TiSi (Pnma), Mo diffusing by the vacancy mechanism, on Ti's site, paired with a vacancy of Ti, axes b < c < a
functional: r²SCAN
QTAIM (Bader) net atomic charge of Mo at the saddle point: 0.03 e
local magnetic moment on Mo in the transition state: 0 Bohr magnetons
saddle-point relaxation volume: 5.2 Å3
nearest molybdenum-silicon distance at the transition state: 2.34 angstrom
nearest molybdenum-titanium distance at the transition state: 2.62 angstrom

adsorbate-free Mo(110), surface Mo atom (bonded to H and 10 Mo, and to C of the adsorbate; level with the adsorbate-free surface's top heavy atom; one of 2 alike) beside intact adsorbed (2,4-dimethylpentadienyl)(ethylcyclopentadienyl)ruthenium, coverage 0.89 per nm²
functional: r2SCAN on r2SCAN+rVV10 geometries
remark: partly dissociated, with a bond stretched by over 18%
atoms-in-molecules (AIM) charge on Mo in the ground state: 0.09 e
Bader charge on core-ionised Mo, counting the hole's positive charge: -0.34 e

an extra Mo atom in densified amorphous SiO2, charge +3, mean over cells' lowest sites
functional: r²SCAN
remark: the glass is a bond-switching model
Mo Bader charge: 1.98 e
total spin moment of the cell: 3 Bohr magnetons